Calculated properties

At the r²SCAN+rVV10 level, AsInS (Pnma) shows a shear modulus G of 13 GPa and a Young's modulus (Y) of 34 GPa.
According to hybrid DFT (HSE06), GaO6TaTi (P4_2nm) has a calculated E_gap of 3.51 eV.
At the DFT (r2SCAN) level, B2 PdAl (Pm-3m) shows a shear modulus G of 60 GPa and a Young's modulus (Y) of 161 GPa.
According to DFT (r2SCAN), SrZnGe2 (Cmcm) has an atomic volume of 22.1 Å³/atom.
Experiment gives W2C (phase not stated) a work function of 4.58 eV (thermionic emission). At the DFT (r2SCAN) level, the (11-21) surface of W2C (P-31m) shows a work function of 4.72 eV.
According to DFT (r2SCAN), the (100) Mg2Rh3Si surface (Cmmm) has a surface energy σ of 1.82 J m-2.
According to DFT (r2SCAN), cubic MgMoO6Sr2 (NSP calculation) has a ΔEf of -2.91 eV per atom.
At the hybrid DFT (HSE06) level, Al2SiTe (Pna21) shows a calculated minimum direct band gap of 1.63 eV.